{"compound": "Ni-for-S substitution in a freestanding 2H-phase WS2 monolayer", "method": "HSE06", "remark": "a hybrid suits the metal reservoir poorly; not checked against measurements", "formation energy when neutral (from fcc Ni and α-S) [eV]": 3.41}
{"compound": "Mg-for-Mo substitution in a freestanding 2H-phase MoTe2 monolayer", "method": "rev-vdW-DF2", "remark": "a lower bound, as the guest's own compounds aren't counted; not checked against measurements", "zero-charge defect formation energy, molybdenum-rich growth conditions, bulk hcp Mg as reference phase [eV]": 2.21, "zero-charge defect formation energy, tellurium-rich growth conditions, bulk hcp Mg as reference phase [eV]": 1.67}
{"compound": "Ta-for-Mo substitution in a freestanding 2H-phase MoS2 monolayer", "method": "rev-vdW-DF2", "remark": "a lower bound, as the guest's own compounds aren't counted; not checked against measurements", "E^f(q = 0) at the Mo-rich limit, Ta chemical potential set by bulk bcc Ta [eV]": -0.19, "E^f(q = 0) at the S-rich limit, Ta chemical potential set by bulk bcc Ta [eV]": -2.87}
{"compound": "Zn on W's site in free-standing monolayer 2H-WSe2", "method": "rev-vdW-DF2", "remark": "a lower bound, as the guest's own compounds aren't counted; not checked against measurements", "zero-charge defect formation energy, tungsten-rich growth conditions, bulk hcp Zn as reference phase [eV]": 4.08, "zero-charge defect formation energy, selenium-rich growth conditions, bulk hcp Zn as reference phase [eV]": 2.60}
{"compound": "Hf_S in free-standing monolayer 1T-HfS2", "method": "r2SCAN+rVV10", "remark": "not checked against measurements", "formation energy when neutral (from hcp Hf and α-S) [eV]": 5.59, "defect formation energy in the neutral charge state, Hf-rich limit [eV]": 2.98, "defect formation energy in the neutral charge state, S-rich limit [eV]": 10.80}
{"compound": "O on N's site in free-standing monolayer h-BN", "method": "HSE06", "remark": "a lower bound, as the guest's own compounds aren't counted; not checked against measurements", "E_form of the neutral defect, B-rich, O reference: O2 gas [eV]": -1.13, "E_form of the neutral defect, N-rich, O reference: O2 gas [eV]": 1.54}